Simulation summary

1. AlInGa2O6 (space group Cm): MACE-MPA-0 (machine-learned potential) (remark: doubtful: the cell and its end members may not have kept one structure) mixing enthalpy with respect to C2/m AlGaO3 and C2/m InGaO3 74.76 meV/atom